First-principles data

Task: estimate the HSE06 hybrid DFT result for B6P2AsSb3 in P3m1.
Answer: computed smallest direct gap 1.178 eV

Task: estimate the r2SCAN meta-GGA result for K2CdSnCl6 in R-3.
Answer: mean electron mass 0.46 m_e

Task: estimate the MACE-MPA-0 (machine-learned potential) result for RhCu2Mg3 in P4/mmm.
Answer: volume 15 Å³/atom

Task: estimate the PET-MAD-S 1.6 (machine-learned potential) result for Ag4SnSb in P4/mmm (+1.5% biaxial strain in the (110) plane).
Answer: volume 20 Å³/atom

Q: What does MACE-MPA-0 (machine-learned potential) give for Hf3VAl2C2 in P3m1?
A: The shear modulus (Hill average) is 90.21 GPa, the Young's modulus (Hill average) is 224.4 GPa, the elastic constant C11 is 264.6 GPa, the elastic constant C12 is 85.06 GPa, the elastic constant C13 is 87.39 GPa and the elastic constant C33 is 264.5 GPa.

Task: estimate the DFT (PBEsol) result for CrMn2Ni in P4/mmm (+1.5% uniaxial strain along [100]) (remark: doubtful).
Answer: lowest optical phonon at the zone centre (negative if imaginary) 185.7 cm⁻¹

Task: estimate the rMS-RPBEl result for TiSiC2 in P63mc (-3% biaxial strain in the (10-10) plane).
Answer: volume 11 Å³/atom

Task: estimate the HSE06 hybrid DFT result for Mo3WS12 in P1 (remark: doubtful: it relaxed to a cell whose proportions differ from the given one's by over 8%).
Answer: volume 27 Å³/atom

Task: estimate the r2SCAN+rVV10 result for ordered Cd0.5Zn0.5Al1.5In0.5O4 in Cm.
Answer: volume 11 Å³/atom

Q: What does N12-SX give for Ga4NAs2Sb in I-42m (at 0.5 GPa)?
A: The computed smallest direct gap is 1.183 eV.

Q: What does DFT (PBEsol) give for Na3TaSe2S2 in Fmm2?
A: The mean electronic relative permittivity is 3.710 and the long-wavelength refractive index (mean over directions) is 1.926.

Task: estimate the r2SCAN meta-GGA result for SrNiSeO6 in P312.
Answer: mean electron mass 2.29 m_e